First-principles data

## Br4Cl2Zr3 (No. 156)
r2SCAN+rVV10 results
mean atoms-in-molecules (AIM) basin volume for Zr: 16.4 Å^3
mean atoms-in-molecules (AIM) basin volume for Br: 28.9 Å^3
mean atoms-in-molecules (AIM) basin volume for Cl: 26.3 Å^3

## Cr2La2NSi2 (No. 12)
r2SCAN results
mean atoms-in-molecules (AIM) basin volume for La: 21.4 Å^3
mean atoms-in-molecules (AIM) basin volume for Cr: 13.6 Å^3
mean atoms-in-molecules (AIM) basin volume for Si: 23.4 Å^3
mean atoms-in-molecules (AIM) basin volume for N: 13.7 Å^3

## Al4Au8Sr (No. 139)
r2SCAN results
mean atoms-in-molecules (AIM) basin volume for Sr: 16.4 Å^3
mean atoms-in-molecules (AIM) basin volume for Au: 23.5 Å^3
mean atoms-in-molecules (AIM) basin volume for Al: 7.4 Å^3

## Ge4Rh5Sr2 (No. 69)
r2SCAN results
mean atoms-in-molecules (AIM) basin volume for Sr: 18.5 Å^3
mean atoms-in-molecules (AIM) basin volume for Rh: 20.6 Å^3
mean atoms-in-molecules (AIM) basin volume for Ge: 17.0 Å^3

## TaCo3B2 (P6/mmm)
r2SCAN results
mean atoms-in-molecules (AIM) basin volume for Ta: 13.0 Å^3
mean atoms-in-molecules (AIM) basin volume for Co: 10.0 Å^3
mean atoms-in-molecules (AIM) basin volume for B: 7.4 Å^3

## Al3Pt4Y (No. 166)
r2SCAN results
mean atoms-in-molecules (AIM) basin volume for Y: 15.0 Å^3
mean atoms-in-molecules (AIM) basin volume for Pt: 25.8 Å^3
mean atoms-in-molecules (AIM) basin volume for Al: 5.4 Å^3

## NaS3U (No. 11)
r2SCAN+rVV10 results
mean atoms-in-molecules (AIM) basin volume for Na: 9.6 Å^3
mean atoms-in-molecules (AIM) basin volume for U: 18.8 Å^3
mean atoms-in-molecules (AIM) basin volume for S: 33.7 Å^3

## Ac2OTe2 (Ibam)
r2SCAN+rVV10 results
mean atoms-in-molecules (AIM) basin volume for Ac: 25.2 Å^3
mean atoms-in-molecules (AIM) basin volume for O: 13.6 Å^3
mean atoms-in-molecules (AIM) basin volume for Te: 44.7 Å^3